First-principles data

With r²SCAN, we obtain for TiWCN (space group Amm2) a magnetic moment per atom of 0.2 μB/atom.

Calculations on GdSnN (space group P4/nmm) with r²SCAN yield a magnetic moment per atom of 2.2 μB/atom.

With GGA-PBEsol, we obtain for InFeB₂O₆ (space group R-3) (-2% [11-20] uniaxial strain) (remark: not the ground state) a magnetic moment per atom of 0.5 μB/atom.

With PBEsol+SOC, we obtain for YFeAl₂ (space group Cmcm) a magnetic moment per atom of 0.4 μB/atom.

Calculations on FeVO4 (space group F222) (on the lattice of FeNbO4) with HSE06 yield a magnetic moment per atom of 0.0 μB/atom.

Calculations on SrVF₆ (space group R-3m) ((11-20) in-plane biaxial strain of +1%) with HSE06 yield a magnetic moment per atom of 0.1 μB/atom.

With LDA, we obtain for NbReS₃Se (space group P3m1) a magnetic moment per atom of 0.0 μB/atom.

With AM05, we obtain for MnZn₂CoSe₄ (space group P-42m) (+1.5% [001] uniaxial strain) a magnetic moment per atom of 0.9 μB/atom.

With HSE06, we obtain for Na2AuCoO4 (space group Pm) a magnetic moment per atom of 0.0 μB/atom.

Calculations on FeCd₂Ag (space group P4/mmm) ((001) in-plane biaxial strain of +1%) with r²SCAN yield a magnetic moment per atom of 0.7 μB/atom.

With PBEsol+D3(BJ), we obtain for CuF3 (space group C2/m) (-1.6% biaxial strain in the (001) plane) a magnetic moment per atom of 0.5 μB/atom.

Calculations on MnCoNi₁₀ (space group C2/m) with r²SCAN yield a magnetic moment per atom of 1.1 μB/atom.

Calculations on MnFe₂Ni (space group I4/mmm) (+2% (001) biaxial strain, out-of-plane dimension fixed) with HSE12s yield a magnetic moment per atom of 2.9 μB/atom.

Calculations on SrMnGe (space group P4/nmm) (-1% uniaxial strain along [001]) with GGA-PBEsol yield a magnetic moment per atom of 0.7 μB/atom.

With PBEsol+SOC, we obtain for Sr₂AuCoSi₂ (space group P-4m2) (remark: not the ground state) a magnetic moment per atom of 0.2 μB/atom.

With LDA, we obtain for PtNi (space group R-3m) (-0.5% biaxial strain in the (11-20) plane) a magnetic moment per atom of 0.5 μB/atom. As measured, unstrained PtNi (disordered, Fm-3m) has a saturation moment per atom of 0.25 μB (disordered, vibrating sample magnetometer).

Calculations on paramontroseite VO2 (space group Pnma) with LDA yield a magnetic moment per atom of 0.3 μB/atom.

With PBEsol+SOC, we obtain for TaFeNi2 (space group I4/mmm) a magnetic moment per atom of 0.4 μB/atom.

Calculations on CuAl2-type FeGe₂ (-1.6% [001] uniaxial strain) with LDA yield a magnetic moment per atom of 0.4 μB/atom.

With rMS-RPBEl, we obtain for Ir2Ni (space group P-3m1) a magnetic moment per atom of 0.1 μB/atom.

With LDA, we obtain for NbNiCo₄ (space group F-43m) a magnetic moment per atom of 0.6 μB/atom.

Calculations on VWSe₂Te₂ (space group P3m1) (cell parameters taken from TaWSe₂Te₂) with r²SCAN yield a magnetic moment per atom of 0.2 μB/atom.

Calculations on Pt2Cu3Ni3 (space group Fmmm) with WC yield a magnetic moment per atom of 0.0 μB/atom.

With HSE06, we obtain for CoNiAgIr (space group Pmm2) (+1% uniaxial deformation along [010], cell otherwise fixed) a magnetic moment per atom of 1.1 μB/atom.